Computed values

HSE06 hybrid DFT run on Al₄AuCu intermetallic [I422, tetragonal] finished: calculated energy gap = 0.00 eV
DFT (PBEsol) run on palladium nickel copper silicide PdNiCuSi [I-4m2, tetragonal], on the lattice of PdNiCuGa finished: near-Fermi-level density of states (DOS, window half-width ≈ 0.2 eV) = 0.516 states/eV per atom, average band velocity magnitude at E_F = 5.422 10⁵ m/s, largest local magnetic moment (spin contribution) = 0.000 μ_B, Drude plasma energy ħω_p averaged over directions = 6.620 eV, free-carrier plasma energy in the ab plane = 5.811 eV, free-carrier plasma energy in the c direction = 7.996 eV
MS0 run on GaAlIn₂TeSe₃ [Cm, monoclinic] (remark: doubtful: it includes the strain energy of another functional's geometry) finished: enthalpy of formation = -0.50 eV per atom
DFT (PBEsol) run on zirconium rhodium aluminum germanide Zr₃RhAl₃Ge₂ [P-62m, hexagonal] finished: stiffness matrix element C33 = 222.3 GPa, stiffness matrix element C44 = 88.36 GPa, ν (Hill average) = 0.315, aggregate compressional wave velocity V_P = 5.764 km s⁻¹, polycrystalline transverse sound velocity = 2.995 km s⁻¹, Debye temperature (elastic) = 388.3 K